First-principles data

## (001)-oriented HgTh₂ surface [I4/mcm]
r2SCAN+rVV10 results
surface energy σ: 1.3 J/m^2

## (116)-oriented Fe₂ZnCu₆Pb₃S₁₂ surface [I4̄]
DFT-r2SCAN results
surface energy σ: 0.3 J/m^2

## (112)-oriented AlPd₆V surface [P4/mmm]
DFT-PBEsol results
surface energy σ: 1.8 J/m^2

## Sr4N2Cl5 [Immm], (001) surface
r2SCAN+rVV10 results
surface energy σ: 0.4 J/m^2